Y8Fe2InGa5 in I4/mmm, tetragonal, on the lattice of Sc8Fe2InGa5 by r²SCAN => electronic density of states near the Fermi level (within about 0.4 eV) 0.414 states/eV per atom
Au2CuAlTe4 in Aem2, orthorhombic, at 0.5 GPa by HSE06 => electronic density of states near the Fermi level (within about 0.4 eV) 0.450 states/eV per atom
SnPt3Te8 in P-3m1, trigonal, +2% biaxial strain in the (0001) plane by SG4 => electronic density of states near the Fermi level (within about 0.4 eV) 0.399 states/eV per atom
Sr4Pd2Au in R-3m, rhombohedral, R-3m order with 50% unlike pairs by PBEsol => electronic density of states near the Fermi level (within about 0.4 eV) 0.511 states/eV per atom, configurational energy relative to the ordered R-3m structure containing 100% unlike pairs -7.501 meV atom⁻¹
MnRhCoAl in P42/mmc by PBEsol => electronic density of states near the Fermi level (within about 0.4 eV) 0.495 states/eV per atom, near-EF spin polarization 60.45 %, maximum local spin moment 3.081 μ_B, ΔE relative to the F-43m configuration 16.21 meV atom⁻¹
Mn4CoNi3 in Fmm2, orthorhombic by r²SCAN => electronic density of states near the Fermi level (within about 0.4 eV) 0.758 states/eV per atom, maximum local spin moment 3.674 μ_B
ZrMoSn2S8 in C2/m, +2.4% uniaxial strain along [100] by r²SCAN => electronic density of states near the Fermi level (within about 0.4 eV) 0.437 states/eV per atom, E(ε) − E(0) 2.966 meV atom⁻¹, σ (uniaxial, tension positive) 1.806 GPa
Hf3TiTa4Si4 in Amm2, orthorhombic, -3% uniaxial strain along [010] by LDA => electronic density of states near the Fermi level (within about 0.4 eV) 0.498 states/eV per atom
NbSeS in P-3m1, trigonal, P-3m1 order with 12% unlike pairs by rSCAN => electronic density of states near the Fermi level (within about 0.4 eV) 0.523 states/eV per atom
Ba3TiAl2O9 in P-3m1 by optB88-vdW => electronic density of states near the Fermi level (within about 0.4 eV) 0.720 states/eV per atom
TiMo3S6Te2 in P3m1, trigonal, on the lattice of ZrMo3S6Te2 by rev-vdW-DF2 => electronic density of states near the Fermi level (within about 0.4 eV) 0.255 states/eV per atom
Si4CSn2Ge in P1, triclinic by HISS => electronic density of states near the Fermi level (within about 0.4 eV) 0.198 states/eV per atom
UPd2Si2 in I4/mmm, +3.6% biaxial strain in the (001) plane, other dimensions held by HSE06 => electronic density of states near the Fermi level (within about 0.4 eV) 0.572 states/eV per atom
HfTiV2Ge2 in I4mm, tetragonal by optPBE-vdW => electronic density of states near the Fermi level (within about 0.4 eV) 0.653 states/eV per atom
Mg3NbIr4 in I4/mmm, tetragonal by r²SCAN => electronic density of states near the Fermi level (within about 0.4 eV) 0.246 states/eV per atom, ΔE relative to the P4/mmm configuration 24.20 meV atom⁻¹
PtAgF6 in C2/m by PBEsol => electronic density of states near the Fermi level (within about 0.4 eV) 0.667 states/eV per atom, structural energy difference relative to the R-3 form 15.46 meV atom⁻¹
TcPdO4 in P21/c, monoclinic, on the lattice of MnPdO4 by PBEsol (remark: doubtful: a missing or small moment may come from starting with too little spin, or none) => electronic density of states near the Fermi level (within about 0.4 eV) 0.438 states/eV per atom
Fe3Cu5 in P2/m, monoclinic, at 4 GPa by PBEsol (remark: doubtful) => electronic density of states near the Fermi level (within about 0.4 eV) 0.861 states/eV per atom, maximum local spin moment 2.576 μ_B
V12Cr2SiGe in Fm-3, cubic by r²SCAN => electronic density of states near the Fermi level (within about 0.4 eV) 0.905 states/eV per atom
Mn2Pd4InSn in R-3m, rhombohedral, spins alternating (0001) planes by BEEF-vdW => electronic density of states near the Fermi level (within about 0.4 eV) 0.466 states/eV per atom, maximum local spin moment 4.057 μ_B, energy relative to the FM-initialized state 8.53 meV per Mn atom
Ta2NbW5 in Amm2, orthorhombic by r²SCAN => electronic density of states near the Fermi level (within about 0.4 eV) 0.525 states/eV per atom, ΔE relative to the I4/mmm configuration 3.676 meV atom⁻¹
BaAlAsPO8 in P3m1, trigonal, +3.6% shear strain between [1-100] and [0001] by r²SCAN => electronic density of states near the Fermi level (within about 0.4 eV) 0.521 states/eV per atom, E(ε) − E(0) 1.753 meV atom⁻¹, tangential stress 1.131 GPa
ScHf3C2Te2 in P-3m1, trigonal, P-3m1 order with 0% unlike pairs by r²SCAN => electronic density of states near the Fermi level (within about 0.4 eV) 0.263 states/eV per atom, ΔE relative to the P3m1 configuration 4.119 meV atom⁻¹
Ba3Au2Zn2P4 in P-3m1, trigonal, -2% biaxial strain in the (0001) plane by optPBE-vdW => electronic density of states near the Fermi level (within about 0.4 eV) 0.190 states/eV per atom, mean in-plane stress σ∥ (positive = tensile) -2.300 GPa